With r²SCAN, we obtain for BaCaF4 (space group P4/mmm) (+3% biaxial strain in the (001) plane, other dimensions held) an electron effective mass m* of 0.63 m_0.

Calculations on ZnHg₂Te₃ (space group C2) with r2SCAN+SOC yield an electron effective mass m* of 0.24 m_0.

With r²SCAN, we obtain for CsBr (cesium bromide) (space group Pm-3m) (on the lattice of TlBr) an electron effective mass m* of 0.46 m_0.

With mBJ, we obtain for GaBi₂ScO₆ (space group R-3) an electron effective mass m* of 0.57 m_0.